r2SCAN meta-GGA run on Pd segregating to the (21-31) twin boundary of hexagonal close-packed Ru, Ru substitutional site, 0.2 Å off the boundary plane, 1 solute/0.93 nm² (remark: this method missed its lab check) finished: segregation energy relative to a substitutional site in bulk Ru (negative = favorable segregation) = -0.54 eV
PBEsol on HSE06 geometries run on monoclinic hafnia, Sn-Sn pair (SnHf–SnHf), charge +1, spin 1/2, about C1 symmetry, nucleus: Hf with 7 O at 2.04 to 2.24 Å, 2.24 Å from the atom with the most spin (remark: the isotropic part lacks core polarization) finished: isotropic hyperfine coupling constant of ¹⁷⁷Hf = -10.3 MHz, axial part (A∥ − A_iso)/2 of the ¹⁷⁷Hf hyperfine tensor = -0.36 MHz
HSE06 + transition-state theory with a kT/h prefactor run on O vacancy near the interface of HfO2/SiO2 on Si(001) (model 2), 0.5 Å into the amorphous SiO2 from interface 1, the upper (001) face of Si against SiO2, total charge 0, reaction: Si-Si + H2O → Si-OH + H-Si (remark: one path at one site in one model; the bonds that change differ from those named; not checked against measurements) finished: log₁₀ of the forward reaction rate (s⁻¹) including zero-point energy at 125 °C = -17.6, log₁₀ of the forward reaction rate (s⁻¹) including zero-point energy at 400 °C = -4.9, log10(k_rev/s⁻¹) with zero-point energy correction at 125 °C = -16.4, log10(k_rev/s⁻¹) with zero-point energy correction at 400 °C = -4.2
RPBE//rev-vdW-DF2 run on the reaction SiH2Cl2* → SiH2Cl* + Cl* on Ni/Si-terminated NiSi(111) precovered with 1.9 dmap per nm², 1.54 nm² cell, dmap: 1-dimethylamino-2-propoxide (remark: the layer has a lower arrangement that the search missed; the barrier may be too high, as the path starts above the reactants' lowest state; only an estimate, as no saddle converged) finished: reverse activation barrier from the separately adsorbed products = 2.11 eV, transition-state energy relative to the gas-phase reactant = 1.62 eV